Within PET-OMat-S+D3(BJ) (machine-learned potential), Bi3Te2S in P-3m1 is found to have a formation enthalpy of -0.22 eV/atom.
Within HSE06@PBE, Sn3GeO8 in Pmm2 is found to have a calculated bandgap energy of 2.25 eV.